DFT results

1. NF3 adsorbed on amorphous SiO2 with 4.1 OH per nm², coverage 0.69 per nm², reacted: split into NOF (with O from the surface, unbound) and 2 × F (on Si), 2 F-N bonds opened: RPBE-D3//r2SCAN+rVV10 (remark: the same calculation in r2SCAN+rVV10 missed its lab check; one small patch, and a learned potential made the glass; the surface is metastable, as it has a lower form; other products may be lower) reactive adsorption energy from the gas (negative if exothermic) -4.50 eV